Computed values

gallium sesquitelluride(110) surface [Cc]
functional: r2SCAN meta-GGA
remark: may be polar
surface formation energy: 0.41 J/m2

Fe₂ZnCl₈ [C2/m]
functional: r2SCAN+U+rVV10
incompressibility: 22 GPa